Computed values

Task: estimate the r²SCAN result for CaIrGaSn (C2/m, no. 12).
Answer: permittivity at 633 nm (ε1) -3.4 and permittivity at 633 nm (ε2) 15

Task: estimate the r²SCAN result for the 99Ru Mössbauer effect in Nb5Ru6Ga (C2/m, no. 12).
Answer: mean isomer shift against Ru metal -0.09 mm/s

Q: What does r²SCAN give for Sr2Pt3ZnGa4 (P-4m2)?
A: The quadrupole coupling size (Zn) is 2.71 MHz and the highest NQR line (Zn) is 0.813 MHz.

Q: What does r²SCAN give for Fe2Co3Ir4 (C2/m, no. 12)?
A: The site moments (Fe) is 3.16 μB.

Task: estimate the r²SCAN result for Eu5Ru2O12 (C2/m).
Answer: gap slope with pressure 22.3 meV/GPa, calculated gap slope with log volume -3.24 eV, calculated least direct gap slope with log volume -3.06 eV, log moment slope with log volume 0.11 and hydrostatic bulk modulus 145 GPa

Q: What does r²SCAN give for CaPd4Pt2 (I4/mmm, no. 139)?
A: The width of hyperbolic range is 0.00 eV and the mean interband ε2 from 800 to 2500 nm is 33.

Task: estimate the r²SCAN+rVV10 result for C10H14N8O5 (Pmmn, no. 59).
Answer: electrons per atom (filled shells, C 2p) 2.2, band centre from the valence band top (filled shells, C 2p) -6.28 eV, electrons per atom (filled shells, H 1s) 0.6, band centre from the valence band top (filled shells, H 1s) -6.28 eV, electrons per atom (filled shells, O 2p) 4.8 and band centre from the valence band top (filled shells, O 2p) -3.10 eV

Q: What does r²SCAN give for Pt2Cu5 (C2/c, no. 15)?
A: The resistivity times mean free path along worst axis is 16.1 ×10⁻¹⁶ Ω m².

Task: estimate the r²SCAN result for Ag8Zn2In (C2/m, no. 12).
Answer: shear modulus 26.1 GPa, Young's modulus 71.9 GPa, Poisson ratio 0.38, density 9.79 g/cm³, hydrostatic bulk modulus 98.7 GPa and universal anisotropy index 3.1

Task: estimate the r²SCAN result for Gd4Cu2O (I4/mmm).
Answer: volume 22.2 Å³ per atom

Task: estimate the r²SCAN+rVV10 result for Ba2SbAs (Cm, no. 8).
Answer: reflectance (450 nm) 34 %, reflectance (550 nm) 34 %, reflectance (633 nm) 32 % and reflectance (650 nm) 32 %

Task: estimate the r²SCAN+U result for Mg30MnVO32 (P4/mmm).
Answer: bulk modulus 167 GPa